{"compound": "gaseous CH3I", "system": "name: iodomethane", "method": "CCSD(T)//ωB97X-D3(BJ)", "remark": "not checked against measurements", "adiabatic electron affinity (the anion is in loosely held pieces) [eV]": 0.73, "anion vertical detachment energy (the anion is in loosely held pieces) [eV]": 3.05}
{"compound": "gaseous InMe3(NMe3)", "system": "name: trimethyl(trimethylamine)indium", "method": "PBE0-D3(BJ)//ωB97X-D3(BJ)", "remark": "not checked against measurements; the ion is at best metastable; a dipole-bound anion wouldn't show in this basis", "adiabatic electron affinity (the anion is in loosely held pieces) [eV]": -0.37}
{"compound": "gaseous MoCl4(NMe3)", "system": "name: tetrachloro(trimethylamine)molybdenum", "method": "ωB97M-V//ωB97X-D3(BJ)", "remark": "not checked against measurements", "adiabatic electron affinity [eV]": 2.70}
{"compound": "gaseous BCl3(NMe3)", "system": "name: trichloro(trimethylamine)boron", "method": "PBE0-D3(BJ)//ωB97X-D3(BJ)", "remark": "not checked against measurements; the ion is at best metastable; a dipole-bound anion wouldn't show in this basis", "adiabatic electron affinity (the anion is in loosely held pieces) [eV]": -0.49}
{"compound": "gaseous AlCl2(dmae)", "system": "name: dichloro(2-dimethylaminoethoxo)aluminium", "method": "r2SCAN-D4//ωB97X-D3(BJ)", "remark": "not checked against measurements; the ion is at best metastable; a dipole-bound anion wouldn't show in this basis", "adiabatic electron affinity [eV]": -0.26}
{"compound": "gaseous CF2CO", "method": "ωB97M-V//ωB97X-D3(BJ)", "remark": "not checked against measurements", "adiabatic electron affinity (the anion is rearranged) [eV]": 1.33}
{"compound": "gaseous CF2Br2", "system": "name: dibromodifluoromethane", "method": "r2SCAN-D4//ωB97X-D3(BJ)", "remark": "not checked against measurements", "adiabatic electron affinity [eV]": 1.47, "anion vertical detachment energy [eV]": 2.97}
{"compound": "gaseous TiCp(OMe)2", "system": "name: (cyclopentadienyl)dimethoxotitanium", "method": "B2GP-PLYP-D3(BJ)//ωB97X-D3(BJ)", "remark": "not checked against measurements; a ground state's spin is unsure; more diffuse functions might bind the anion more; the ion is at best metastable", "adiabatic electron affinity [eV]": -0.16, "anion vertical detachment energy [eV]": -0.02}
{"compound": "gaseous BCpCl", "system": "name: chloro(cyclopentadienyl)boron", "method": "ωB97M-V//ωB97X-D3(BJ)", "remark": "not checked against measurements", "adiabatic electron affinity [eV]": 1.68}
{"compound": "gaseous Co(SiH3)", "system": "name: (silyl)cobalt", "method": "ωB97M-V//ωB97X-D3(BJ)", "remark": "not checked against measurements; the double hybrid and the other functionals disagree; a ground state's spin is unsure", "adiabatic electron affinity [eV]": 0.74, "anion vertical detachment energy [eV]": 0.95}
{"compound": "gaseous SiH(OSiMe3)", "system": "name: hydrido(trimethylsiloxo)silicon", "method": "ωB97M-V//ωB97X-D3(BJ)", "remark": "not checked against measurements", "adiabatic electron affinity [eV]": 0.43}
{"compound": "gaseous ZrCp(OH)", "system": "name: (cyclopentadienyl)(hydroxo)zirconium", "method": "r2SCAN-D4//ωB97X-D3(BJ)", "remark": "not checked against measurements; a ground state's spin is unsure", "adiabatic electron affinity [eV]": 0.40, "anion vertical detachment energy [eV]": 0.47}
{"compound": "gaseous S(O)H", "system": "name: hydridooxosulfur", "method": "ωB97M-V//ωB97X-D3(BJ)", "adiabatic electron affinity [eV]": 1.22}
{"compound": "gaseous (CF3)2CFC(O)CF2", "method": "ωB97M-V//ωB97X-D3(BJ)", "remark": "not checked against measurements", "adiabatic electron affinity [eV]": 2.57}
{"compound": "gaseous HfCp(NH2)3", "system": "name: triamido(cyclopentadienyl)hafnium", "method": "r2SCAN-D4//ωB97X-D3(BJ)", "remark": "not checked against measurements; the ion is at best metastable", "adiabatic electron affinity [eV]": -0.71, "anion vertical detachment energy [eV]": 0.42}
{"compound": "gaseous AlHF2", "system": "name: difluorohydridoaluminium", "method": "PBE0-D3(BJ)//ωB97X-D3(BJ)", "remark": "not checked against measurements", "adiabatic electron affinity [eV]": 0.63, "anion vertical detachment energy [eV]": 1.59}